DFT results

When Nb2Fe3Si (space group P63/mmc) (double counting: fixed, kelvin: 600) is calculated with PBEsol+DMFT at 600 K with a fixed double counting, the magnetic ions' share of the states at the poorer edge of the gap by DMFT, taken as 0 if there is no gap or a wide band sets it is 0.0 %.
When orthorhombic CoTe2 (space group Pnnm) is calculated with PBEsol+DMFT at 600 K with a fixed double counting, the magnetic ions' share of the states at the poorer edge of the gap by DMFT, taken as 0 if there is no gap or a wide band sets it is 0.0 % and the mean lasting moment of the Co atoms by DMFT is 0.5 μB.
When spinel Co2SiO4 (kelvin: 600) is calculated with PBEsol+DMFT at 600 K, the magnetic ions' share of the states at the poorer edge of the gap by DMFT, taken as 0 if there is no gap or a wide band sets it is 93 % and the mean lasting moment of the Co atoms by DMFT is 2.9 μB.
When infinite-layer SrFeO2 (u: 7.2, double counting: following, kelvin: 600) is calculated with PBEsol+DMFT at 600 K with U = 7.2 eV, the magnetic ions' share of the states at the poorer edge of the gap by DMFT, taken as 0 if there is no gap or a wide band sets it is 0.0 %.
When double perovskite Nd2NiRuO6 (double counting: following, kelvin: 1200) is calculated with PBEsol+DMFT at 1200 K (remark: 4f levels left out), the magnetic ions' share of the states at the poorer edge of the gap by DMFT, taken as 0 if there is no gap or a wide band sets it is 64 %.
When BaAcMnFeO6 (space group F-43m) (double counting: following, kelvin: 600) is calculated with PBEsol+DMFT at 600 K, the magnetic ions' share of the states at the poorer edge of the gap by DMFT, taken as 0 if there is no gap or a wide band sets it is 10 %.
When trigonal SrCaMn2O6 (space group P312) (double counting: following, kelvin: 600) is calculated with PBEsol+DMFT at 600 K, the magnetic ions' share of the states at the poorer edge of the gap by DMFT, taken as 0 if there is no gap or a wide band sets it is 60 %.
We ran PBEsol+DMFT at 600 K on monoclinic Ca4MnO5 (space group C2/m) (double counting: following, kelvin: 600) and found that its magnetic ions' share of the states at the poorer edge of the gap by DMFT, taken as 0 if there is no gap or a wide band sets it is 6 % and its mean lasting moment of the Mn atoms by DMFT is 4.9 μB.
We ran PBEsol+DMFT at 600 K with U = 7.5 eV on alpha-Sr2CrO4 (u: 7.5, double counting: following, kelvin: 600) and found that its magnetic ions' share of the states at the poorer edge of the gap by DMFT, taken as 0 if there is no gap or a wide band sets it is 0.0 %.
When hexagonal Tl3CrTe3 (space group P6_3/m) (double counting: following, kelvin: 600) is calculated with PBEsol+DMFT at 600 K, the magnetic ions' share of the states at the poorer edge of the gap by DMFT, taken as 0 if there is no gap or a wide band sets it is 12 %.
We ran PBEsol+DMFT at 600 K with a fixed double counting on Heusler Au2TiIn (double counting: fixed, kelvin: 600) and found that its magnetic ions' share of the states at the poorer edge of the gap by DMFT, taken as 0 if there is no gap or a wide band sets it is 0.0 %.
When cubic FeZn3 (space group Pm-3m) (u: 6.4, j: 0.41, double counting: fixed, kelvin: 600) is calculated with PBEsol+DMFT at 600 K with U = 6.4 eV, J = 0.41 eV and a fixed double counting, the magnetic ions' share of the states at the poorer edge of the gap by DMFT, taken as 0 if there is no gap or a wide band sets it is 0.0 %.
When V5Ga3 (space group I4/mcm) (double counting: fixed, kelvin: 600) is calculated with PBEsol+DMFT at 600 K with a fixed double counting, the magnetic ions' share of the states at the poorer edge of the gap by DMFT, taken as 0 if there is no gap or a wide band sets it is 0.0 %.
We ran PBEsol+DMFT at 600 K on PdSnF6 (space group I4/m) (double counting: following, kelvin: 600) and found that its magnetic ions' share of the states at the poorer edge of the gap by DMFT, taken as 0 if there is no gap or a wide band sets it is 83 %.
When monoclinic Mn3B10 (space group C2/m) (u: 7.1, double counting: fixed, kelvin: 600) is calculated with PBEsol+DMFT at 600 K with U = 7.1 eV and a fixed double counting, the magnetic ions' share of the states at the poorer edge of the gap by DMFT, taken as 0 if there is no gap or a wide band sets it is 0.0 %.
When NaPd3O4 (space group Pm-3n) is calculated with PBEsol+DMFT at 600 K, the magnetic ions' share of the states at the poorer edge of the gap by DMFT, taken as 0 if there is no gap or a wide band sets it is 0.0 %.